DFT results

CoPd (space group P4/mmm) by r²SCAN -> average volume of cobalt atoms by Bader partitioning 11.0 Å^3, average volume of palladium atoms by Bader partitioning 15.3 Å^3